Simulation summary

Sr-Cu-Sn compound SrCu₂Sn₂ (No. 12)
functional: r2SCAN+rVV10
modulus of elasticity in shear: 36 GPa
E-modulus: 91 GPa

NaLaS2 (I41/amd)
functional: r2SCAN+rVV10
modulus of elasticity in shear: 28 GPa
E-modulus: 71 GPa

AcPdSi3 (I4mm)
functional: DFT (r2SCAN)
modulus of elasticity in shear: 60 GPa
E-modulus: 152 GPa

Ca1 F1 P1 Ru1 (No. 129)
functional: DFT (r2SCAN)
modulus of elasticity in shear: 49 GPa
E-modulus: 127 GPa

ScGa₈V₇O₂₄ (scandium gallium vanadium oxide) (No. 164)
functional: r2SCAN+U
modulus of elasticity in shear: 69 GPa
E-modulus: 188 GPa

Bi₂CdTiO₆ (bismuth cadmium titanium oxide) (No. 146)
functional: DFT (r2SCAN)
modulus of elasticity in shear: 20 GPa
E-modulus: 57 GPa

Ba7HfN6 (Pbcn)
functional: r2SCAN+rVV10
modulus of elasticity in shear: 21 GPa
E-modulus: 56 GPa

ordered Ga₀.₇₅Al₀.₂₅P (No. 121)
functional: DFT (r2SCAN)
modulus of elasticity in shear: 56 GPa
E-modulus: 139 GPa

CaLu2O4 (Pnma)
functional: DFT (r2SCAN)
modulus of elasticity in shear: 75 GPa
E-modulus: 187 GPa

Ag8 Hg7 Mo1 Sb8 Se16 (No. 1)
functional: r2SCAN+rVV10
modulus of elasticity in shear: 7 GPa
E-modulus: 18 GPa

B2 ZrRu (No. 221)
functional: DFT (r2SCAN)
modulus of elasticity in shear: 89 GPa
E-modulus: 231 GPa

B1 Ge2 V5 (No. 140)
functional: DFT (r2SCAN)
modulus of elasticity in shear: 124 GPa
E-modulus: 309 GPa